Simulation summary

formula & space group & method & remark & total magnetic moment per atom [μB per atom] \\
\hline
Nd$_4$O$_4$Se$_3$ & Amm2 & r²SCAN+rVV10 & 4f moments left out & 0.00 \\
P$_3$Pd$_3$Sr$_2$ & Immm & r²SCAN & - & 0.00 \\